Formula  Space group  Case  Theory  Result
chalcopyrite GaAlAs2  I-42d  -  r²SCAN  average volume per atom 22.8 Å3/atom
NaLaBe4N4  I422, no. 97  -  HSE06  calculated band-gap energy 2.93 eV
thallium triborate  C2/c, no. 15  -  r²SCAN  G-modulus 45 GPa; Young's modulus (Y) 111 GPa
ordered Ba0.5Ca0.5Sn  Pmn21, no. 31  (0 1 0) slab  r²SCAN  specific surface energy 0.67 J m-2
GaBAs2  Pna21, no. 33  -  HSE06  calculated band-gap energy 1.48 eV
Ta3Co2Sb2  I4/mmm, no. 139  (0 0 1) slab  r²SCAN  WF 4.25 eV
LaTiS3  Pnma  -  r²SCAN  G-modulus 47 GPa; Young's modulus (Y) 118 GPa
Mg2Ti3N2  P-3m1, no. 164  -  r²SCAN  enthalpy of formation -1.13 eV/atom
RaBON  R3c  -  r2SCAN+D4  calculated band-gap energy 2.71 eV
TlGaF6  R-3, no. 148  -  an optimally tuned hybrid (PBE-based, with a spin-orbit correction)  calculated difference between the minimum direct gap and the fundamental gap with the optimally tuned hybrid functional 0.02 eV
NaB3CN2  Cmcm, no. 63  Be replacing B (BeB)  r2SCAN, against HSE06's band edges  acceptor charge transition level referenced to the VBM 0.43 eV; depth of the defect's deepest level from the nearer band edge 0.43 eV
Cs3VSe4  Pnma  -  r2SCAN+rVV10  magnetic moment 0.00 μB per atom